{"formula": "Zn-on-Hf substitutional defect near the amorphous HfO2/amorphous InGa3Zn2O8 heterointerface", "case": "6-coordinated site (all O) in amorphous HfO2, 2.5 Å away from interface 2", "xc": "HSE06", "remark": "one site in one model", "total spin magnetization in charge state +2 [Bohr magnetons]": 0.00, "d_min of the Zn atom (bond to O, q = +2) [Å]": 1.928, "IAO charge of the Zn atom, charge state +2 [e]": 1.52}
{"formula": "C on Si's site near the interface of nitrided SiO2 on the polar faces of 4H-SiC", "case": "d = 1.9 Å into a-SiO2 from interface #2, 4H-SiC(000-1) (C face)/SiO2 (nitrided), site CN = 4 (to O)", "xc": "HSE06", "remark": "one site in one model; its rebonding leaves an atom further out short of a bond; involves a charge that breaks a bond of the interface's own", "total spin magnetization in charge state -1 [Bohr magnetons]": 1, "d_min of the C atom (bond to O, q = -1) [Å]": 1.212, "IAO charge of the C atom, charge state -1 [e]": 0.75, "Hirshfeld spin moment of the C atom carrying the most spin, charge state -1 [Bohr magnetons]": 0.63}
{"formula": "N substituting for O, with H added, near the a-Al2O3/a-InGaZnO4 interface", "case": "within non-crystalline InGaZnO4, 2.7 Å from interface no. 2", "xc": "HSE06", "remark": "one site in one model", "total spin magnetization in charge state +4 [Bohr magnetons]": 0.00}
{"formula": "O vacancy near the interface of ZrO2/SiO2 on the Si(001) substrate", "case": "depth 2.8 Å into a-ZrO2 from the second SiO2–ZrO2 interface (interface 3), bonded to 4 Zr", "xc": "HSE06", "remark": "one site in one model", "total spin magnetization in charge state +1 [Bohr magnetons]": 1, "shortest distance between Zr atoms on opposite sides of the vacancy, charge state +1 [Å]": 3.38, "Hirshfeld spin moment of the Zr atom carrying the most spin, charge state +1 [Bohr magnetons]": 0.27}
{"formula": "an O vacancy near the interface of Hf0.5Zr0.5O2/SiO2 on Si(001)", "case": "2.1 Å into the amorphous SiO2 from interface 2, the first interface of SiO2 with Hf0.5Zr0.5O2, at a site bonded to 2 Si", "xc": "HSE06", "remark": "one site in one model", "total spin magnetization in charge state 0 [Bohr magnetons]": 0.00, "shortest distance between Si atoms on opposite sides of the vacancy, charge state 0 [Å]": 2.38}
{"formula": "an O vacancy near the interface of amorphous Al2O3 on monolayer MoS2", "case": "2.8 Å into the amorphous Al2O3 from interface 2, at a site bonded to 3 Al", "xc": "HSE06+D3(BJ)", "remark": "one site in one model", "total spin magnetization in charge state 0 [Bohr magnetons]": 0.00, "shortest distance between Al atoms on opposite sides of the vacancy, charge state 0 [Å]": 3.10}
{"formula": "N vacancy with added H and F near the interface of Si3N4 on Si(001)", "case": "d_int = 0.1 Å (in Si, from interface #1)", "xc": "HSE06", "remark": "one site in one model", "total spin magnetization in charge state +1 [Bohr magnetons]": 0.00}
{"formula": "an O vacancy with added F near the interface of Al2O3 on In0.5Ga0.5As(110)", "case": "0.3 Å into the amorphous Al2O3 from interface 1, the upper (110) face of In0.5Ga0.5As against Al2O3", "xc": "HSE06", "remark": "one site in one model", "total spin magnetization in charge state -1 [Bohr magnetons]": 0.00, "d_min of the F atom (bond to Al, q = -1) [Å]": 1.781, "IAO charge of the F atom, charge state -1 [e]": -0.50}
{"formula": "near-interfacial V_O defect with one N atom added, a-ZrO2 on a-Al2O3", "case": "within non-crystalline Al2O3, 0.1 Å from interface no. 1", "xc": "HSE06", "remark": "one site in one model", "total spin magnetization in charge state +2 [Bohr magnetons]": 1, "d_min of the N atom (bond to O, q = +2) [Å]": 1.358, "IAO charge of the N atom, charge state +2 [e]": -0.33, "Hirshfeld spin moment of the N atom carrying the most spin, charge state +2 [Bohr magnetons]": 0.63}
{"formula": "Si dangling bond with three N back-bonds plus an added H atom near the interface between Si3N4 and GaN(1-100)", "case": "within non-crystalline Si3N4, 4.5 Å from interface no. 1", "xc": "HSE06", "remark": "one site in one model", "total spin magnetization in charge state +1 [Bohr magnetons]": 1, "Hirshfeld spin moment of the N atom carrying the most spin, charge state +1 [Bohr magnetons]": 0.46}
{"formula": "C on Ga's site with added H near the interface of Al2O3 on GaN(0001)", "case": "3.3 Å inside GaN from interface 1, Al2O3/GaN on the (0001) Ga face", "xc": "HSE06", "remark": "one site in one model; the passivant doesn't stay bonded at the defect", "total spin magnetization in charge state +5 [Bohr magnetons]": 1, "Hirshfeld spin moment of the N atom carrying the most spin, charge state +5 [Bohr magnetons]": 0.52}
{"formula": "near-interfacial V_O defect with one Cl atom added, a-HfO2 on a-Al2O3", "case": "within non-crystalline Al2O3, 0.1 Å from interface no. 1", "xc": "HSE06", "remark": "one site in one model", "total spin magnetization in charge state +1 [Bohr magnetons]": 0.00, "d_min of the Cl atom (bond to Hf, q = +1) [Å]": 2.424, "IAO charge of the Cl atom, charge state +1 [e]": -0.23}
{"formula": "O vacancy decorated with NH near the interface of amorphous Al2O3 on amorphous SiO2", "case": "within non-crystalline Al2O3, 1.2 Å from interface no. 1", "xc": "HSE06", "remark": "one site in one model; the passivant doesn't stay bonded at the defect", "total spin magnetization in charge state +4 [Bohr magnetons]": 0.00}
{"formula": "O vacancy with 2 N in place of 2 O beside it near the interface of amorphous HfO2 on monolayer MoS2", "case": "within non-crystalline HfO2, 1.1 Å from interface no. 1", "xc": "HSE06+D3(BJ)", "remark": "one site in one model; involves a charge at which two N have bonded as N2 or its anion; the defect moves or rebonds away from this site", "total spin magnetization in charge state +5 [Bohr magnetons]": 1, "Hirshfeld spin moment of the N atom carrying the most spin, charge state +5 [Bohr magnetons]": 0.49}
{"formula": "O_i close to the Si(001)–SiO2 boundary", "case": "1.3 Å into the Si from interface 1, bonded to 2 Si at charge 0", "xc": "HSE06", "remark": "one site in one model", "total spin magnetization in charge state 0 [Bohr magnetons]": 0.00, "d_min of the O atom (bond to Si, q = 0) [Å]": 1.612, "IAO charge of the O atom, charge state 0 [e]": -0.90}
{"formula": "P vacancy near the pseudomorphic In0.5Ga0.5P/GaAs(001) interface", "case": "6.3 angstroms inside the In0.5Ga0.5P from interface 1, at a site with 2 Ga and 2 In bonds", "xc": "HSE06", "remark": "one site in one model", "total spin magnetization in charge state -2 [Bohr magnetons]": 1, "smallest Ga-In spacing across the vacancy for defect charge -2 [Å]": 2.76, "Hirshfeld spin moment of the In atom carrying the most spin, charge state -2 [Bohr magnetons]": 0.20}
{"formula": "In interstitial near the amorphous Al2O3/amorphous InGa3Zn2O8 interface", "case": "z = 4.9 Å into a-Al2O3 (z = 0 at interface 2), nearest bonded atoms 5 O at q = +3 and 2 O at q = +1", "xc": "HSE06", "remark": "one site in one model; the defect moves or rebonds away from this site", "total spin magnetization in charge state +2 [Bohr magnetons]": 1, "d_min of the In atom (bond to O, q = +2) [Å]": 2.123, "IAO charge of the In atom, charge state +2 [e]": 1.01, "Hirshfeld spin moment of the In atom carrying the most spin, charge state +2 [Bohr magnetons]": 0.49}
{"formula": "H interstitial in the interfacial region of Al2O3 on In-terminated (001) InP", "case": "6.1 Å into the InP from interface 2, the lower cation-terminated (001) face of InP against Al2O3, bonded to 1 P at charge +1, bonded to 1 In at charge -1", "xc": "HSE06", "remark": "one site in one model", "total spin magnetization in charge state +1 [Bohr magnetons]": 0.00, "d_min of the H atom (bond to P, q = +1) [Å]": 1.422, "IAO charge of the H atom, charge state +1 [e]": -0.03}
{"formula": "interstitial H near the β-Ga2O3(-201)/a-Al2O3 interface", "case": "z = 4.7 Å into a-Al2O3 (z = 0 at interface 1), nearest bonded atoms 1 O at q = +1 and 2 Al at q = -1", "xc": "HSE06", "remark": "one site in one model; its depth differs with its charge", "total spin magnetization in charge state +1 [Bohr magnetons]": 0.00, "d_min of the H atom (bond to O, q = +1) [Å]": 0.972, "IAO charge of the H atom, charge state +1 [e]": 0.41}
{"formula": "Si dangling bond (backed by two Si and one Ge) with N in place of the Si near the interface of HfO2/SiO2 on Si0.5Ge0.5(001) strained to Si", "case": "0.6 Å beneath interface 1 in Si0.5Ge0.5, upper (001) Si0.5Ge0.5–SiO2 interface", "xc": "HSE06", "remark": "one site in one model", "total spin magnetization in charge state -2 [Bohr magnetons]": 0.00, "d_min of the N atom (bond to Si, q = -2) [Å]": 1.673, "IAO charge of the N atom, charge state -2 [e]": -1.10}
{"formula": "N on Si's site near the interface of pseudomorphic Si0.75Ge0.25 on Si(001)", "case": "depth 0.3 Å in Si (interface 1), site coordinated by 4 Si", "xc": "HSE06", "remark": "one site in one model", "total spin magnetization in charge state -1 [Bohr magnetons]": 0.00, "d_min of the N atom (bond to Si, q = -1) [Å]": 1.811, "IAO charge of the N atom, charge state -1 [e]": -0.99}
{"formula": "N-on-O substitutional defect near the amorphous Al2O3/amorphous In3GaZn2O8 heterointerface", "case": "a-In3GaZn2O8 side, 6.9 Å from interface 1, local coordination 1 Ga + 1 In + 2 Zn", "xc": "HSE06", "remark": "one site in one model", "total spin magnetization in charge state +3 [Bohr magnetons]": 2, "d_min of the N atom (bond to O, q = +3) [Å]": 1.228, "IAO charge of the N atom, charge state +3 [e]": -0.42, "Hirshfeld spin moment of the N atom carrying the most spin, charge state +3 [Bohr magnetons]": 0.94}
{"formula": "OH_Te defect in free-standing single-layer 2H-WTe2", "xc": "HSE06", "remark": "the same atoms are lower as another defect; the spin is unsure; such sites, shapes and spins missed their lab check", "total spin magnetisation (q = -1) [Bohr magnetons]": 2}
{"formula": "V_Ga + H near the SiO2/GaN interface (polar faces)", "case": "3.3 Å inside GaN from interface 1, SiO2/GaN on the (0001) Ga face", "xc": "HSE06", "remark": "one site in one model; a broken-symmetry spin state", "total spin magnetization in charge state +1 [Bohr magnetons]": 1, "d_min of the H atom (bond to N, q = +1) [Å]": 1.018, "IAO charge of the H atom, charge state +1 [e]": 0.29, "Hirshfeld spin moment of the N atom carrying the most spin, charge state +1 [Bohr magnetons]": 0.79}
{"formula": "an O vacancy near the interface of amorphous La2O3 on amorphous HfO2", "case": "1.3 Å into the amorphous HfO2 from interface 1, at a site bonded to 3 Hf + 1 La", "xc": "HSE06", "remark": "one site in one model", "total spin magnetization in charge state -1 [Bohr magnetons]": 1, "smallest Hf-La spacing across the vacancy for defect charge -1 [Å]": 3.37, "Hirshfeld spin moment of the Hf atom carrying the most spin, charge state -1 [Bohr magnetons]": 0.44}
{"formula": "V_Ga near the interface of Al2O3 on Ga-terminated GaAs(001)", "case": "d = 3.2 Å from interface 1 on the GaAs side, upper GaAs (001) face with cation termination contacting Al2O3, 4×As coordination", "xc": "HSE06", "remark": "one site in one model", "total spin magnetization in charge state -2 [Bohr magnetons]": 1, "shortest distance between As atoms on opposite sides of the vacancy, charge state -2 [Å]": 3.53, "Hirshfeld spin moment of the As atom carrying the most spin, charge state -2 [Bohr magnetons]": 0.45}
{"formula": "C on O's site with added H near the interface of amorphous HfO2 on amorphous In3GaZn2O8", "case": "2.5 Å into the amorphous In3GaZn2O8 from interface 1", "xc": "HSE06", "remark": "one site in one model", "total spin magnetization in charge state 0 [Bohr magnetons]": 1, "Hirshfeld spin moment of the C atom carrying the most spin, charge state 0 [Bohr magnetons]": 0.53}
{"formula": "O vacancy plus H close to the interface between monoclinic-phase HfO2(001) and amorphous SiO2", "case": "defect depth 1.5 Å from interface 1, host m-HfO2", "xc": "HSE06", "remark": "one site in one model", "total spin magnetization in charge state +1 [Bohr magnetons]": 0.00, "d_min of the H atom (bond to Hf, q = +1) [Å]": 2.075, "IAO charge of the H atom, charge state +1 [e]": -0.37}
{"formula": "an N vacancy near the interface of SiO2 on the polar faces of Al0.25Ga0.75N", "case": "3.9 Å into the Al0.25Ga0.75N from interface 1, the metal face, (0001), of Al0.25Ga0.75N against SiO2, at a site bonded to 2 Al + 2 Ga", "xc": "HSE06", "remark": "one site in one model", "total spin magnetization in charge state 0 [Bohr magnetons]": 1, "smallest Al-Ga spacing across the vacancy for defect charge 0 [Å]": 2.89, "Hirshfeld spin moment of the Ga atom carrying the most spin, charge state 0 [Bohr magnetons]": 0.20}
{"formula": "Si on Al's site near the interface of Al2O3 on Si(001)", "case": "7.1 Å into the amorphous Al2O3 from interface 2, the lower (001) face of Si against Al2O3, at a site bonded to 5 O", "xc": "HSE06", "remark": "one site in one model", "total spin magnetization in charge state +1 [Bohr magnetons]": 0.00, "d_min of the Si atom (bond to O, q = +1) [Å]": 1.567, "IAO charge of the Si atom, charge state +1 [e]": 1.77}
{"formula": "B substituting for the C of a C dangling bond with three Si back-bonds near the interface of Al2O3 on 4H-SiC(0001)", "case": "1.1 Å deep in 4H-SiC, interface 2, C-face (000-1) 4H-SiC/Al2O3", "xc": "HSE06", "remark": "one site in one model", "total spin magnetization in charge state +1 [Bohr magnetons]": 1, "d_min of the B atom (bond to Si, q = +1) [Å]": 1.919, "IAO charge of the B atom, charge state +1 [e]": -0.50, "Hirshfeld spin moment of the C atom carrying the most spin, charge state +1 [Bohr magnetons]": 0.17}
{"formula": "H interstitial in the interfacial region of HfO2 on In-terminated (001) InAs", "case": "2.1 Å into the InAs from interface 1, the upper cation-terminated (001) face of InAs against HfO2, bonded to 1 As at charge +1, bonded to 1 In at charge -1", "xc": "HSE06", "remark": "one site in one model", "total spin magnetization in charge state -1 [Bohr magnetons]": 0.00, "d_min of the H atom (bond to In, q = -1) [Å]": 1.825, "IAO charge of the H atom, charge state -1 [e]": -0.20}